r²SCAN+rVV10 predicts that the reaction F* + HfCl4 → Cl* + HfFCl3 on F-covered TiN(111) with all sites of the next N plane occupied by F (0.93 nm² supercell) has a d_TS(Hf–F) of the bond formed in the reaction of 2.07 angstrom, a d_TS(Cl–Ti) of the bond formed in the reaction of 3.02 angstrom, a Hf–Cl separation at the saddle point for the bond that breaks of 2.45 angstrom, a F-Ti interatomic distance at the TS geometry (min. of 3 bonds broken in the reaction) of 1.99 angstrom, a longest fluorine–titanium distance in the transition state among the 3 such bonds broken in the reaction of 3.26 angstrom and a lower bound on the saddle-point imaginary frequency of 43 cm⁻¹.
r²SCAN+rVV10 gives the etch step (*O)3HfF + HF(g) → (*O)2HfF2···*OH (HF adding across the Hf-O back bond; Hf in place of the reacting Si atom) on (101)-oriented α-cristobalite SiO₂ with 4.9 single surface silanol groups per square nanometer (1.63 nm² surface cell) a Hf-F distance at the transition state (a bond that the reaction forms) of 2.23 Å, a O-H distance at the transition state (a bond that the reaction forms) of 1.38 Å and a fluorine–hydrogen separation in the transition state for the bond that breaks of 1.04 angstrom.
r²SCAN+rVV10 predicts that the etch step *Hf + *OH + HF(g) + H2O(g) → *Hf-F + H2O(g) + H2O(g) (HF turning OH into H2O, with H2O as the proton's relay) on hydroxylated monoclinic HfO2(001), with 7.6 bridging OH per nm² (1.06 nm² cell) has a Hf-F separation at the saddle point (bond formed in the reaction) of 2.21 angstrom, a O-H distance at the transition state (a bond that the reaction forms, shorter of two) of 1.17 Å, a O-H distance at the transition state (a bond that the reaction forms, longer of two) of 1.46 Å, a fluorine-hydrogen distance in the transition-state geometry, for the bond that breaks of 1.19 angstrom, an oxygen-hydrogen distance in the transition-state geometry, for the bond that breaks of 1.06 angstrom and an O-Hf distance at the transition state, a bond that the reaction breaks, shorter of two of 2.25 angstrom.